Compound  Symmetry  System  Method  Result
In3Ga3SeTe5  Cm  neutral Ga-on-In antisite (site 1 of 3), 36-atom cell, from the pure elements  rVV10  formation enthalpy -0.07 eV
SrHfO3 (strontium hafnium oxide)  Cmcm  Ba(Sr) defect (8-fold site), 1 in 8  DFT (r2SCAN)  unit cell dimension a 8.160 Å; lattice constant b 8.251 Å; unit-cell edge length c 8.197 Å; average distance from the impurity site to the 8 nearest atoms 2.809 Å; ΔV/V (per-atom volumes) 0.857 %
wolframite-type scandium orthotantalate  -  vanadium replacing Sc, 1 in 4  r2SCAN+D3(BJ)  substitutional energy 3.56 eV
TiIrGe (11-20) surface  P-6m2  8.5 Å film  DFT (PBEsol)  surface energy σ 2.24 J m⁻²
TiNbMnRu (1 1 0) surface  P4mm  10.7 Å film  hybrid DFT (HSE06)  vacuum work function 4.54 eV
Te2As2S  R-3m  2D sheet, 1 layer  HSE12s  electron effective mass m* 0.10 m0
Heusler FeCo2Ge  -  Zn(Co) defect, 1 in 16  DFT (r2SCAN)  total spin moment per cell 47 Bohr magnetons; maximum spin magnetic moment on a single atom 3.129 Bohr magnetons
CdHg4STe4 (1 0 0) surface  Imm2  4.5 Å film  GAM  CBM depth below vacuum 3.70 eV
Ti3AlCN  P-3m1  neutral N vacancy, 48-atom cell  DFT (PBEsol)  N(E) within ~0.4 eV of EF 0.427 states/eV per atom
Sc3In7  P-1  Zr(Sc) defect (next to 10 In and 2 Sc), 1 in 9  DFT (r2SCAN)  N(E) within ~0.4 eV of EF 0.470 states/eV per atom
Sc2AlSi2  Immm  neutral V(Si) defect, 40-atom cell  v2-sregTM  N(E) within ~0.4 eV of EF 0.469 states/eV per atom
Cr3WB4  Pc  -  DFT (PBEsol)  formation enthalpy -0.53 eV per atom
InGa2N2As  Imm2  -  r2SCAN+rVV10  N(E) within ~0.2 eV of EF 0.102 states/eV per atom
Hf4Ni3P8  P-4m2  -  LDA+SOC  N(E) within ~0.4 eV of EF 0.408 states/eV per atom
ordered AlP0.5Sb0.5  Pmn21  -  PET-OMAD-S (machine-learned potential)  Voigt–Reuss–Hill shear modulus 31.86 GPa; E_Hill 81.96 GPa; Poisson's ratio (Voigt–Reuss–Hill average) 0.286; empirically predicted hardness HV 4.811 GPa; speed of sound (longitudinal, polycrystalline) 5.489 km/s; aggregate shear-wave velocity VS 3.004 km/s
Ga3PSb2  P3m1  -  DFT (r2SCAN)  N(E) within ~0.4 eV of EF 0.044 states/eV per atom